Computed values

Sn4TiO10 (space group P-1) by r²SCAN → phonon thermal conductivity κph in the direction where it is highest, from the Boltzmann equation with r2SCAN at 300 K 21.97 W/m·K
CdAg2SiTe4 (space group I-42m) by r²SCAN → phonon thermal conductivity κph in the direction where it is highest, from the Boltzmann equation with r2SCAN at 300 K 1.04 W/m·K
ZnBa2S3 (space group Pnma) by r²SCAN → phonon thermal conductivity κph in the direction where it is highest, from the Boltzmann equation with r2SCAN at 300 K 2.12 W/m·K
MgRb2SiTe4 (space group I-42m) by r²SCAN → phonon thermal conductivity κph in the direction where it is highest, from the Boltzmann equation with r2SCAN at 300 K 1.52 W/m·K
chalcopyrite silver aluminum ditelluride, temperature: 300 by r²SCAN → phonon thermal conductivity κph in the direction where it is highest, from the Boltzmann equation with r2SCAN at 300 K 1.67 W/m·K, isotopically pure average lattice thermal conductivity at 300 K (r2SCAN, BTE) 1.64 W/m·K, four-phonon scattering fraction for heat-carrying modes at 300 K from the Boltzmann transport equation with r2SCAN 24.0 %, mean free path above which phonons carry half of the heat at 300 K (Boltzmann transport, r²SCAN) 68.5 nm, κL along a at 300 K (BTE, r2SCAN) 1.67 W/m·K, component of the lattice thermal conductivity tensor along b at 300 K (DFT-r2SCAN, BTE) 1.67 W/m·K
CaTi(BO3)2 (space group R-3) by r²SCAN → phonon thermal conductivity κph in the direction where it is highest, from the Boltzmann equation with r2SCAN at 300 K 10.33 W/m·K
Cu2SiSeS2 (space group Imm2) by r²SCAN → phonon thermal conductivity κph in the direction where it is highest, from the Boltzmann equation with r2SCAN at 300 K 6.16 W/m·K
SnIn2ZnP4 (space group I-4), temperature: 300 by r²SCAN+rVV10 → phonon thermal conductivity κph in the direction where it is highest, from the Boltzmann equation with r2SCAN at 300 K 40.96 W/m·K, isotopically pure average lattice thermal conductivity at 300 K (r2SCAN, BTE) 42.71 W/m·K, four-phonon scattering fraction for heat-carrying modes at 300 K from the Boltzmann transport equation with r2SCAN 22.1 %, mean free path above which phonons carry half of the heat at 300 K (Boltzmann transport, r²SCAN) 507.4 nm, κL along a at 300 K (BTE, r2SCAN) 40.96 W/m·K, component of the lattice thermal conductivity tensor along b at 300 K (DFT-r2SCAN, BTE) 40.96 W/m·K
ordered Cd0.2Zn0.8Se (space group I-4m2) by r²SCAN → phonon thermal conductivity κph in the direction where it is highest, from the Boltzmann equation with r2SCAN at 300 K 8.60 W/m·K
zinc monoselenide (space group P6_222) by r²SCAN+rVV10 → phonon thermal conductivity κph in the direction where it is highest, from the Boltzmann equation with r2SCAN at 300 K 5.93 W/m·K
ScYSe3 (space group Cmcm) by r²SCAN+rVV10 → phonon thermal conductivity κph in the direction where it is highest, from the Boltzmann equation with r2SCAN at 300 K 3.54 W/m·K
CsCaCO3F (space group P-62m) by r²SCAN → phonon thermal conductivity κph in the direction where it is highest, from the Boltzmann equation with r2SCAN at 300 K 2.18 W/m·K
ordered Cd0.8Zn0.2Se (space group I-4), temperature: 300 by r²SCAN → phonon thermal conductivity κph in the direction where it is highest, from the Boltzmann equation with r2SCAN at 300 K 5.59 W/m·K, isotopically pure average lattice thermal conductivity at 300 K (r2SCAN, BTE) 5.39 W/m·K, four-phonon scattering fraction for heat-carrying modes at 300 K from the Boltzmann transport equation with r2SCAN 21.1 %, mean free path above which phonons carry half of the heat at 300 K (Boltzmann transport, r²SCAN) 188.7 nm, κL along a at 300 K (BTE, r2SCAN) 5.59 W/m·K, component of the lattice thermal conductivity tensor along b at 300 K (DFT-r2SCAN, BTE) 5.59 W/m·K
MgBaTe2 (space group Pnma), temperature: 300 by r²SCAN+rVV10 → phonon thermal conductivity κph in the direction where it is highest, from the Boltzmann equation with r2SCAN at 300 K 1.89 W/m·K, isotopically pure average lattice thermal conductivity at 300 K (r2SCAN, BTE) 1.44 W/m·K, four-phonon scattering fraction for heat-carrying modes at 300 K from the Boltzmann transport equation with r2SCAN 12.0 %, mean free path above which phonons carry half of the heat at 300 K (Boltzmann transport, r²SCAN) 14.0 nm, κL along a at 300 K (BTE, r2SCAN) 1.12 W/m·K, component of the lattice thermal conductivity tensor along b at 300 K (DFT-r2SCAN, BTE) 1.89 W/m·K
Zr4Sr3BaSe12 (space group Pm) by r²SCAN → phonon thermal conductivity κph in the direction where it is highest, from the Boltzmann equation with r2SCAN at 300 K 2.42 W/m·K
Y2MnFeO6 (space group P21/c), temperature: 300 by r²SCAN (remark: without scattering by spins) → phonon thermal conductivity κph in the direction where it is highest, from the Boltzmann equation with r2SCAN at 300 K 5.64 W/m·K, isotopically pure average lattice thermal conductivity at 300 K (r2SCAN, BTE) 5.39 W/m·K, κL along a at 300 K (BTE, r2SCAN) 5.63 W/m·K, component of the lattice thermal conductivity tensor along b at 300 K (DFT-r2SCAN, BTE) 5.59 W/m·K, κL,c(300 K) from DFT (r2SCAN) + phonon BTE 4.93 W/m·K
AlSiTe3 (space group P-31m) by r²SCAN+rVV10 → phonon thermal conductivity κph in the direction where it is highest, from the Boltzmann equation with r2SCAN at 300 K 6.56 W/m·K
Al2Si2O7 (space group C2/c) by r²SCAN+rVV10 → phonon thermal conductivity κph in the direction where it is highest, from the Boltzmann equation with r2SCAN at 300 K 23.03 W/m·K
GaScO3 (space group P6_3cm) by r²SCAN → phonon thermal conductivity κph in the direction where it is highest, from the Boltzmann equation with r2SCAN at 300 K 13.27 W/m·K, lattice thermal conductivity enhancement on isotopic purification at 300 K (r2SCAN) 2.07 %
carlfriesite (CaTe3O8) by r²SCAN → phonon thermal conductivity κph in the direction where it is highest, from the Boltzmann equation with r2SCAN at 300 K 5.80 W/m·K
spinel MgRh2O4 (space group Fd-3m) by r²SCAN → phonon thermal conductivity κph in the direction where it is highest, from the Boltzmann equation with r2SCAN at 300 K 55.91 W/m·K
Na3AlF6 (space group P21/c) by r²SCAN → phonon thermal conductivity κph in the direction where it is highest, from the Boltzmann equation with r2SCAN at 300 K 1.54 W/m·K
MgTi2O10P2 (space group P2_1/c) by r²SCAN → phonon thermal conductivity κph in the direction where it is highest, from the Boltzmann equation with r2SCAN at 300 K 6.58 W/m·K
sphalerite-type cadmium(II) selenide by r²SCAN+rVV10 → phonon thermal conductivity κph in the direction where it is highest, from the Boltzmann equation with r2SCAN at 300 K 7.07 W/m·K